Simulation summary

| Formula | Symmetry | Functional | Result |
|---|---|---|---|
| Y2NiZnSi2 | P-6m2 | r²SCAN | density 5.23 g/cm³; energy above competing phases 26 meV/atom; cohesive energy 4.71 eV/atom; states at Fermi level 0.69 per eV per atom |
| ScCoRu | Cmcm | r²SCAN | density 7.55 g/cm³; energy above competing phases 39 meV/atom; cohesive energy 5.35 eV/atom; states at Fermi level 0.82 per eV per atom |
| sarcopside-type Ni3(PO4)2 | - | r2SCAN+U | density 4.38 g/cm³; energy above competing phases -31 meV/atom |
| Th3Ru2Al4 | P-6 | r²SCAN | density 8.80 g/cm³; energy above competing phases 24 meV/atom; cohesive energy 5.57 eV/atom; states at Fermi level 0.74 per eV per atom |